Calculated properties

PBEsol gives In<sub>2</sub>Te(100) (space group Cmcm, No. 63) (slab thickness = 8.7 Å) an E<sub>surf</sub> of 0.3 J/m^2.

PET-OMat-S (machine-learned potential) gives Na2InGaSe4 (space group I-4) a bulk elastic modulus of 27 GPa.

HISS gives chlorine replacing selenium (ClSe) (site 2 of 5) in TaSn<sub>4</sub>Se<sub>10</sub> (space group P-3m1, No. 164) (1 in every 30 substituted) a DOS near E<sub>F</sub> (about ±0.4 eV) of 0.231 states/eV per atom.

r2SCAN gives Ti<sub>4</sub>WCo<sub>3</sub> (space group P4/mmm, No. 123) a mean atomic volume of 14 Å³/atom.

r2SCAN gives indium replacing tin (InSn) in CdSnO<sub>3</sub> (space group P2<sub>1</sub>/m, No. 11) (1 in every 6 substituted) a unit cell dimension a of 5.850 Å, a b-axis length of 3.269 Å, a unit cell dimension c of 8.330 Å, a mean dopant–neighbour distance over the 6 closest atoms of 2.183 Å and a change in average atomic volume of 0.289 %.

vdW-DF3-opt1 predicts that MoIr<sub>4</sub>Cu<sub>3</sub>Al<sub>4</sub>(100) (space group C2, No. 5) (slab thickness = 12.2 Å) has a DOS near E<sub>F</sub> (about ±0.2 eV) of 0.572 states/eV per atom.

LDA predicts that B1 NpSe(001) (slab thickness = 11.4 Å) has a DOS near E<sub>F</sub> (about ±0.2 eV) of 4.188 states/eV per atom, a spin polarisation near the Fermi level of 84.52 % and a max. atomic spin moment m<sub>s</sub> of 3.988 μ_B.

r2SCAN predicts that SrAu<sub>3</sub>Sn<sub>3</sub> (space group Pmmn, No. 59) has a unit cell dimension a of 4.677 Å, a b-axis length of 7.577 Å, a unit cell dimension c of 9.538 Å, a ρ of 10.17 g/cm3, an average nearest-neighbor distance of 2.882 Å and a separation of the closest pair of atoms of 2.775 Å.